We ran HSE06 on a neutral Zn vacancy (V_Zn) (9-fold site) in triclinic Sr3Zn8Ga3 (space group P-1, No. 2) (supercell of 28 atoms) and found that its electronic density of states near the Fermi level (within about 0.4 eV) is 0.342 states/eV per atom. When a neutral Se vacancy (site 1 of 4) in Se (space group P212121) (32-atom cell, from the pure elements) is calculated with r²SCAN+rVV10 (remark: doubtful: it includes the strain energy of another functional's geometry), the E_form is 0.20 eV. When tetragonal Ca4Ir(001) surface (space group I4_1/amd, No. 141) (film thickness 6.1 Å) is calculated with PBEsol, the electron work function is 2.95 eV. When the (10-11) surface of FeRh4Si2 (space group R-3m) (10.4 Å film) is calculated with rMS-RPBEl, the net magnetic moment μ is 0.62 μB per atom. When a Cr-on-Mg substitution (Cr_Mg) (site 1 of 2) in orthorhombic Mg3V2O8 (magnesium orthovanadate) (space group Cmce, No. 64) (1-in-6 replacement) is calculated with PBEsol (remark: doubtful), the computed largest Eg near the Fermi energy is 1.376 eV. Experimentally, undoped Mg3V2O8 (Cmce) has an optical gap of 3.85 eV (fundamental absorption boundary, optical absorption). We ran HSE06 on In substituting for Nb (7-fold site) in Nb3B4 (space group C2/m) (1 in 15) and found that its electronic density of states near the Fermi level (within about 0.4 eV) is 0.222 states/eV per atom. When neutral antisite As on the Al sublattice (As_Al) (site 4 of 7) in monoclinic InAl7P6As2 (space group Cm, No. 8) (32-atom supercell, referenced to the pure elements) is calculated with vdW-DF-C09 (remark: doubtful: it includes the strain energy of another functional's geometry), the E_form is 2.64 eV. We ran PBEsol+D3 on a 2D slab of Mg2SeI2 and found that its electron affinity χ is 3.49 eV. We ran r²SCAN on a neutral Ag vacancy (V_Ag) in tetragonal Au5AgSb (space group P4/mmm, No. 123) (supercell of 28 atoms) and found that its average outward breathing displacement of the defect's nearest neighbours is -0.058 Å and its maximum displacement of a host atom from its unrelaxed position is 0.083 Å. When a Ga-on-Al substitution (Ga_Al) in triclinic Zr2AlSi2 (space group P-1, No. 2) (1-in-6 replacement) is calculated with LDA, the electronic density of states near the Fermi level (within about 0.4 eV) is 0.444 states/eV per atom. When a neutral Zn-on-Pd antisite (next to 4 Cu, 6 Pd and 4 Zn) in Pd3CuZn2 (space group P4/mmm) (24-atom cell) is calculated with optB88-vdW, the electronic density of states near the Fermi level (within about 0.4 eV) is 0.333 states/eV per atom. When orthorhombic InAlN2(010) surface (space group Pna2_1, No. 33) (film thickness 10.0 Å) is calculated with PBEsol, the ionization potential (IP) is 5.61 eV. We ran HLE16 on trigonal RbGeVCl6(11-20) surface (space group P312, No. 149) (film thickness 9.8 Å) and found that its largest single-site spin moment (m_max) is 2.493 μB. When hexagonal CsLuTe2(11-20) surface (space group P6_3/mmc, No. 194) (film thickness 6.6 Å) is calculated with HSE06, the computed minimum direct band gap is 1.952 eV. We ran HSE06 on orthorhombic SnSi3(100) surface (space group Pmmn, No. 59) (10.1 Å layer with hydrogen surface passivation) and found that its computed E_gap is 1.70 eV. When N substituting for O (site 1 of 3) in SrCaAl4O8 (space group Imm2) (1 in 24) is calculated with HSE06 (remark: doubtful: it includes the strain energy of another functional's geometry), the substitution energy is 5.48 eV.